First-principles data

clean Mo(110), surface Mo atom (bonded to 10 Mo, and to Cl of the adsorbate; level with the adsorbate-free surface's top heavy atom; one of 3 alike) beside the adsorbed product of the step SiH2Cl2 → SiH2Cl* + Cl*, coverage 0.89 per nm² by r2SCAN on r2SCAN+rVV10 geometries (remark: the product may have lower forms) => Bader charge of Mo (ground state) 0.11 e, Bader charge of Mo (with the core hole, counting its charge) -0.31 e, range of the initial-state Mo 3d5/2 shifts over the like atoms (highest less lowest) 0.09 eV
clean Co(0001), Mo atom (in C5MoO5; bonded to 5 C and O, and to 2 Co of the surface) of reacted Mo(CO)6 (split into C5MoO5 (on Co) and CO (on Co)), coverage 1.19 per nm² by r2SCAN on r2SCAN+rVV10 geometries (remark: other products may be lower) => Bader charge of Mo (ground state) 1.31 e, Bader charge of Mo (with the core hole, counting its charge) 0.93 e, local spin moment of Mo (ground state) 0.15 μB, local spin moment of Mo (with the core hole) 0.08 μB, adsorbate's gain of Bader electrons with the core hole (which overstates the charge transfer) 0.99
H–Si(111) (one Si–H bond per top-layer atom), Mo atom (in ClMoO2; bonded to 2 O and Cl, and to Si of the surface) of the adsorbed product of the step Si-H* + MoO2Cl2 → Si-MoO2Cl* + HCl, coverage 0.87 per nm² by r2SCAN on r2SCAN+rVV10 geometries (remark: the product may have lower forms; less sure, as electrons probably drifted into a level that the hole pulls down) => Bader charge of Mo (with the core hole, counting its charge) 1.58 e, adsorbate's gain of Bader electrons with the core hole (which overstates the charge transfer) 0.85
amorphous InGaZnO₄ with 6.9 OH groups/nm², Mo atom (in MoO2; bonded to 2 O, and to 2 O of the surface) of the adsorbed product of the step O-H* + O-MoO2Cl* → (O)2MoO2* + HCl (earlier: MoO2Cl2 binds at O-H and loses Cl as HCl), coverage 0.86 per nm² by r2SCAN on r2SCAN+rVV10 geometries (remark: one small patch, and a learned potential made the glass; the surface is metastable, as it has a lower form; the product may have lower forms) => Bader charge of Mo (ground state) 2.65 e
amorphous Al₂O₃ layer between (110)-oriented molybdenum electrodes with an additional 6.2 oxygen atoms per square nanometre, Mo atom (bonded to 3 O at 2.21 to 2.30 Å and 7 Mo at 2.60 to 3.25 Å; in the electrode's outer plane) in a stack by DFT (r2SCAN) (remark: one small model of the interface; the stack has a lower, rebuilt form) => Bader charge of Mo (ground state) 0.68 e
Mo atom dissolved interstitially in amorphous Nb₂O₅, charge +6, mean over cells' lowest sites by DFT (r2SCAN) (remark: a learned potential made the glass) => Bader charge of Mo 2.81 e, net spin moment 0 μB
amorphous Al2O3 with 7.2 OH per nm², Mo atom (bonded to 6 F, and to O of the surface) of intact adsorbed MoF6, coverage 0.90 per nm² by r2SCAN on r2SCAN+rVV10 geometries (remark: one small patch, and a learned potential made the glass; the surface is metastable, as it has a lower form; includes a rearrangement of the slab; at best metastable, as a reacted form is lower; a bond of the surface opens) => Bader charge of Mo (ground state) 3.09 e
one Mo atom on free-standing monolayer 1H-MoSe2 with two neighbouring empty Se columns, where it lands by r2SCAN+rVV10 => Bader charge of Mo 0.55 e, Hirshfeld moment of Mo 0.29 μB, net spin moment 0 μB, shortest Mo-Mo distance 2.44 Å, shortest Mo-Se distance 2.50 Å
Mo atom dissolved interstitially in amorphous Ga₂O₃, charge +4, mean over cells by DFT (r2SCAN) (remark: a learned potential made the glass; a saddle is unconfirmed) => Bader charge of Mo (at the transition state of migration) 2.23 e, net spin moment (at the transition state of migration) 2 μB, distance from Mo to its nearest atom (at the transition state of migration) 1.85 Å, strain energy of the glass (at the transition state of migration) 10.93 eV
Mo adatom on freestanding 1T-PtSe₂ (monolayer) with an isolated Pt vacancy, where it lands from above by r2SCAN+rVV10 => Bader charge of Mo 0.93 e, Hirshfeld moment of Mo 2.99 μB, net spin moment 4 μB, shortest Mo-Se distance 2.42 Å, shortest Mo-Pt distance 2.69 Å
osmium (P6₃/mmc), molybdenum diffusing by the vacancy mechanism, on Os's site, paired with a vacancy of Os by DFT (r2SCAN) => Bader charge of Mo (in the lowest state) 0.98 e, magnetic moment of Mo (in the lowest state) 0.0 μB, relaxation volume (in the lowest state) -2.7 Å³, shortest Mo-Os distance (in the lowest state) 2.66 Å
dried a-SiO₂ with strained, exposed Si atoms and 1.4 free OH groups per nm², Mo atom (in Cl4MoO; bonded to O and 4 Cl, and to O of the surface) of reacted MoOCl4 (inserted into a surface Si-O bond), coverage 0.69 per nm² by r2SCAN on r2SCAN+rVV10 geometries (remark: one small patch, and a learned potential made the glass; the surface is metastable, as it has a lower form; other products may be lower; less sure, as electrons probably drifted into a level that the hole pulls down) => Bader charge of Mo (with the core hole, counting its charge) 2.12 e, adsorbate's gain of Bader electrons with the core hole (which overstates the charge transfer) 0.46
bare (110) face of NiAl, Mo atom (bonded to 5 Cl, and to Ni of the surface) of intact adsorbed MoCl5, coverage 1.08 per nm² by r2SCAN on r2SCAN+rVV10 geometries (remark: may be in another magnetic state) => Bader charge of Mo (ground state) 1.50 e, Bader charge of Mo (with the core hole, counting its charge) 1.23 e, local spin moment of Mo (ground state) -1.02 μB, local spin moment of Mo (with the core hole) -2.04 μB, adsorbate's gain of Bader electrons with the core hole (which overstates the charge transfer) 1.08
monoclinic HfO2(010) between Mo(110) electrodes, Mo atom (bonded to 1 O at 2.32 Å, 8 Mo at 2.57 to 3.19 Å and 1 Hf at 3.46 Å; in the electrode's outer plane) in a stack by DFT (r2SCAN) (remark: one small model of the interface) => Bader charge of Mo (ground state) -0.04 e
borosilicate glass (4 B : 15 Si) with a single Mo interstitial, charge +3, mean over cells' lowest sites by DFT (r2SCAN) (remark: the glass is a bond-switching model) => Bader charge of Mo 1.98 e, net spin moment 3 μB
ruthenium metal (P6₃/mmc), Mo substituting for Ru at the (101̄2) coherent twin boundary by DFT (r2SCAN) => Bader charge of Mo (on the tighter site in the fault plane) 0.83 e, distance from Mo to its nearest atom (on the tighter site in the fault plane) 2.526 Å, Bader charge of Mo (far from the fault) 0.85 e, distance from Mo to its nearest atom (far from the fault) 2.644 Å, relaxation volume (far from the fault) 1.9 Å³